HfSn2SiO8 in I-4m2
functional: HSE06
computed maximum gap around the Fermi energy: 4.213 eV
computed energy separation between the highest filled and lowest empty states: 4.213 eV

AcScO3 in R-3c, neutral actinium monovacancy, periodic cell with 40 atoms
functional: HISS
computed maximum gap around the Fermi energy: 5.108 eV
computed energy separation between the highest filled and lowest empty states: 0.958 eV
total magnetic moment per cell: 3 μB
largest local magnetic moment (spin contribution): 0.741 μB

Ba3Sc2WO9 in P-3m1
functional: WC
computed maximum gap around the Fermi energy: 2.421 eV
computed energy separation between the highest filled and lowest empty states: 2.421 eV

LaPbSbO6 in P312
functional: HSE06
computed maximum gap around the Fermi energy: 3.713 eV
computed energy separation between the highest filled and lowest empty states: 3.713 eV